First-principles data

CaO (Cmcm) / HSE12s / calculated energy band gap 5.15 eV; vs lab value: CaO (Fm-3m): band gap = 6.9 eV (direct, from optical data)
Hf2TiSSe5 (Cm) / r²SCAN+D3(BJ)-ATM / ΔHf -1.51 eV per atom
ordered AlP0.8As0.2 (I-4), 0.5 GPa / RS-DDH / calculated energy band gap 2.20 eV
Mo2N (Pnnm) / r²SCAN+SOC / density of states within about 0.2 eV of the Fermi energy 0.607 states/eV per atom
Mg4GeSe5 (I4/m) / DFT-PBEsol / polycrystalline shear wave velocity 3.038 km s⁻¹ / θD from elastic constants 365.4 K
Ga2TaAsO8 (Cmmm), under biaxial strain of -1.2% in the (010) plane / r²SCAN+D3(BJ)-ATM+SOC / E_strain 6.012 meV/atom / average in-plane stress (tensile positive) -8.111 GPa
HIrSSe (R3m) / DFT-HSE06 / ΔHf -0.43 eV per atom
hcp Pt (P63/mmc) / DFT-PBEsol (remark: without LO-TO splitting) / ω_max(Γ) 181 1/cm
PdNiSi4 (R-3m) / PET-OMat-S (machine-learned potential) (remark: doubtful: it relaxed to a cell whose proportions differ from the given one's by over 8%) / average volume per atom 14.8 Å³/atom
SrInGeH (P3m1) / DFT-PBEsol / bulk elastic modulus 45 GPa
Sr2LaTaO6 (R-3), in the unit cell of Ca2LaTaO6 / CAM-B3LYP (remark: without LO-TO splitting) / ω_max(Γ) 843 1/cm
Ga2TeS (C2/m) / rVV10 / average volume per atom 27.6 Å³/atom
MgZn3TeS2Se (Amm2) / SevenNet-l3i5 (machine-learned potential) / average volume per atom 24.2 Å³/atom
MgIn2Se4 (I-42m) / r²SCAN+D3(BJ) (remark: doubtful: it includes the strain energy of another functional's geometry) / ΔHf -0.92 eV per atom
Sc2TiPt3 (Immm) / SevenNet-l3i5 (machine-learned potential) (remark: without LO-TO splitting) / ω_max(Γ) 264 1/cm
Ba2YAsO6 (Fm-3m) / DFT-HSE06 / calculated lowest direct band-gap energy E_dir 5.399 eV
ordered Cd0.75Zn0.25Te (P-4m2) / DD-RSH-CAM / calculated lowest direct band-gap energy E_dir 1.873 eV
tetragonal BaO2 (I4/mmm) / WC / calculated lowest direct band-gap energy E_dir 2.170 eV
Cd3BAsO3 (P63/mmc) / SevenNet-l3i5 (machine-learned potential) / VRH shear modulus G 23.90 GPa / modulus of elasticity (Hill average) 64.17 GPa / elastic modulus C11 136.6 GPa / elastic modulus C12 75.41 GPa / elastic modulus C13 37.27 GPa / elastic modulus C33 78.93 GPa
Cd2MnI6 (P-31m), in the unit cell of Ca2MnI6 / DFT (LDA) / net magnetization 0.56 μB per atom
MgCdPd3Si (R3m), uniaxial strain ∥ [1-100]: +1.6%, transverse dimensions constant / DFT-r2SCAN / frequency of the lowest Γ-point optical mode (negative values denote imaginary frequencies) -43.70 1/cm
ZrOTe (P4/nmm) / DFT-r2SCAN / D_calc 6.289 g/cc / average nearest-neighbor distance 2.484 Å / unit-cell parameter a 3.658 Å / c-axis lattice parameter 9.268 Å / average Te-site bond length (13 nearest neighbors) 3.432 Å
La2Ir2Ni (C2/m) / HSE03 / density of states within about 0.4 eV of the Fermi energy 0.460 states/eV per atom
Hf3RhCu2 (P4/mmm) / r²SCAN+SOC / ΔHf -0.36 eV per atom